Calculated properties

crystal & symmetry & system & functional & remark & result \\
\hline
clean (110) facet of Mo & - & reaction [CH3O3S]* + MoCl5 → Cl* + [CH3O3S]MoCl4* at a full inhibitor layer of methanesulfonic acid (bound by MeSO3H → CH3SO3* + ½ H2; 5.9 per nm²), surface cell area 1.54 nm² & rev-vdW-DF2//r²SCAN+rVV10 & not checked against measurements; from a constrained structure, not a true saddle; includes a rearrangement of the surface; the top may be a constrained point on the way into the layer & transition-state energy (relative to the separated reactants) 0.16 eV \\
amorphous In-Ga oxide (In:Ga = 1:1) & - & O atom (bonded to 1 In and 2 Ga; 3.83 Å from the defect) at interstitial H (charge +1; as a hydroxyl; nearest metals In at 2.7 Å, In at 2.7 Å, Ga at 2.8 Å, In at 2.8 Å and In at 2.9 Å) & LAK on r²SCAN geometries & such values missed their lab check; a learned potential made the glass; includes a lasting rearrangement of the glass & quadrupole coupling C_Q of ¹⁷O 4.67 MHz \\
H/Si(110) surface, H-covered everywhere but the reaction site & - & reaction SiH3Cl(g) → SiH3* + Cl* (dissociative adsorption) at two top atoms that surface each other across a trough (bare Si and bare Si), 1.25 nm² supercell & r²SCAN+rVV10 & this method missed its lab check on barriers & activation barrier (from the adsorbed state) 0.42 eV; transition-state energy (relative to the separated reactants) 0.17 eV; reverse barrier 2.51 eV; overall barrier (largest rise from any state to a later one) 0.42 eV \\
polar orthorhombic zirconium dioxide & - & N(O) defect, 4a site, nearest neighbours 3 Zr + 1 O, d_avg = 2.23 Å & G0W0 from r²SCAN + r²SCAN relaxation energies & the host's gap may be too narrow; not converged with the cell's size; not checked against measurements & transition level above valence band (+4/+3) 0.79 eV; transition level above valence band (+3/+2) 1.74 eV; transition level above valence band (+2/0) 1.85 eV; transition level above valence band (0/-1) 2.18 eV \\
the gas-phase reaction InMe2(OSiH3) → InMe(OSiH3) + Me & - & - & r²SCAN-D4//PBE0-D3(BJ) & not checked against measurements & bond dissociation enthalpy at 298 K 233.7 kJ/mol \\
amorphous InGaZnO4 with 6.9 OH groups per square nanometer & - & reaction O-AlMeCl* + H2O → O-AlCl(OH)* + CH4 (co-reactant's ligand exchange; following O-H* + AlMe2Cl → O-AlMeCl* + CH4; the grafted Al is bonded to one O and one OH of the surface), 1.16 nm² supercell & r²SCAN+rVV10 & not checked against measurements; one patch of a glass that a learned potential made; other bonds change too & reaction energy (from the separated reactants to the separated products) -1.49 eV; reaction energy (from the separated reactants to the adsorbed products, before desorption) -1.76 eV; desorption energy of the gaseous product 0.27 eV \\
amorphous SiBCN containing 8 atomic percent hydrogen (modeled as Si28B24N54C8H10) & - & one CO2 molecule, most stable site in a single supercell, center 3.12 Å from the nearest unperturbed host atom, shortest guest–host distance d(O–H) = 2.53 Å & r²SCAN on r²SCAN+rVV10 geometries & not checked against measurements; the glass is a bond-switching model; for the intact gas, which may also react with the glass & solution energy (from the free gas, negative if bound) -0.27 eV \\
InP (indium(III) phosphide) & - & (V(In)–V(P)) defect complex, charge +1, spin 1/2, about Cs symmetry, nucleus: P with 4 In at 2.56 Å, 4.09 Å from the atom with the most spin, mean of 2 alike & DD-PBE0 on HSE06 geometries & - & net spin on the atom (in its Voronoi cell) 0.046 electrons \\
TMS-functionalized α-cristobalite SiO2(101) with 2.4 O-TMS and 2.4 OH per nm² & - & C atom (in C4F6; bonded to 2 F and C, and to C of the surface) of reacted hexafluorobutadiene (turned into C5H3F6 (with CH3 from the slab, on Si)), adsorption density 0.61 nm⁻² & HSE06 ΔSCF on r²SCAN+rVV10 geometries & its lab check passed, but had no case like this; one of several forms of this termination; other products may be lower & core-level C 1s binding energy (from the vacuum level of the adsorbate-free surface, calibrated to one measured line) 294.65 eV \\
wet-etch step in which aqueous HF2⁻ breaks the Ge-Si bond of the SiGe cluster model Ge(GeH3)2(OH)-SiH3 & - & 3 additional explicit water molecules, 1 M etchant, direct pathway without adduct formation & r²SCAN-D4/SMD//B3LYP-D4 & this method missed its lab check & Gibbs energy of the reactant complex relative to the separated reactants (25 °C) 15.8 kJ/mol; Gibbs energy of the first transition state relative to the separated reactants (Ge-F forms and Ge-Si breaks, 25 °C) 140.7 kJ/mol; Gibbs energy of the intermediate relative to the separated reactants (with the bond broken and a new group on the center, 25 °C) 133.0 kJ/mol; Gibbs energy of the second transition state relative to the separated reactants (H transfer, 25 °C) 133.0 kJ/mol; Gibbs energy of the product complex relative to the separated reactants (25 °C) 3.7 kJ/mol \\
amorphous organosilica (SiCOH) with a quarter of its siloxane linkages replaced by Si-CH2-Si (represented by Si32C16O48H32) & - & one HF molecule, migration bottleneck in a single cell, within a ring of 9 Si, 3 C and 6 O, nearest atom of the unperturbed glass 1.52 Å from the center, F–H the shortest contact at 2.17 Å & transition-state theory on r²SCAN+rVV10 & not checked against measurements; the glass is a bond-switching model; may hold only below about 10^2 Pa; uncertain by an order of magnitude or more; a real film may be far more permeable & log10 of the permeability in mol/(m s Pa) (that cell's, dilute gas, 25 °C) -11.7 \\
amorphous InGaO_x (In/Ga = 1/5) & - & O atom (bonded to 3 Ga; 2.79 Å from the defect) at interstitial H (charge -1; as H on metal; nearest metals Ga at 1.6 Å, Ga at 2.6 Å, Ga at 3.1 Å, Ga at 3.2 Å and Ga at 3.3 Å) & LAK on r²SCAN geometries & such values missed their lab check; a learned potential made the glass; usually not the lowest form at this charge & quadrupole coupling C_Q of ¹⁷O 4.97 MHz \\
Be and Zr co-doped wurtzite GaN (8.33% and 8.33% of cation sites, respectively) & - & zero pressure, one Ga40Be4Zr4N48 SQS & r²SCAN+rVV10 & not checked against measurements & lattice constant a 3.189 Å; lattice constant c 5.149 Å \\
rhombohedral molybdenum disulphide & - & F(S) defect, Wyckoff 3a site, 3-fold coordinated by Mo, mean neighbour distance 2.40 Å & G0W0 from r²SCAN + r²SCAN+rVV10 relaxation energies & a charge may not be stable; not converged with the cell's size; not checked against measurements & transition level above valence band (0/-1) 1.23 eV \\
beta-Si3N4 & P63/m & B on Si's site, charge -1, no free-carrier scattering, 1e20 defects/cm³ & r²SCAN + T-matrix and Boltzmann transport & this method missed its lab check on dopants that give free carriers; the defect's scattering is probably a little low; this method makes the pure crystal's conductivity far too high & mean phonon-defect scattering rate (2 THz) 0.088 ns⁻¹; mean phonon-defect scattering rate (3 THz) 0.70 ns⁻¹; mean phonon-defect scattering rate (4 THz) 1.5 ns⁻¹; mean phonon-defect scattering rate (6 THz) 6.3 ns⁻¹; mean phonon-defect scattering rate (8 THz) 24 ns⁻¹; mean phonon-defect scattering rate (12 THz) 49 ns⁻¹ \\
scission of surface-bound CHCCHCHC into surface-bound CCHCHC and CH on Ir(111) & - & - & RPBE//rev-vdW-DF2 & no saddle, as the path falls straight to the products & energy of the proposed path's top above the adsorbed reactant 0.98 eV \\